Computed values

harmonic transition-state theory on r2SCAN+rVV10//rev-vdW-DF2 predicts that the reaction Rh(CH2CHCHCH2)(Cp)* → Rh(CH2CHCHCH2)* + (Cp)* on Rh(111) precovered with 5.7 NH per nm² (in-plane cell area 1.57 nm²) (remark: the same calculation in rev-vdW-DF2 missed its lab check on clean surfaces' barriers; an adsorbate's ring lies on the surface, and has nearly left its metal; an adsorbed state may be short-lived; the slab's lower magnetic state isn't used; may be too fast, as any rise to the separated fragments isn't counted) has a log10 of the rate constant of the forward reaction in s⁻¹ at 200 °C of 11.9, a log10 of the rate constant of the forward reaction in s⁻¹ at 300 °C of 12.1 and a log10 of the rate constant of the forward reaction in s⁻¹ at 400 °C of 12.2. r2SCAN predicts that N_O near the SiO2/Al0.25Ga0.75N heterointerface on the polar faces (5.6 Å into a-SiO2 from interface 1, where SiO2 meets the metal-polar (0001) face of Al0.25Ga0.75N, site with 2 bonds to Si) (remark: one site in one model; shallow levels aren't counted) has an equilibrium trap charge state with the Fermi level at Ev of Al0.25Ga0.75N of 0.00 e and a stable charge state at the CBM of Al0.25Ga0.75N of -1 e.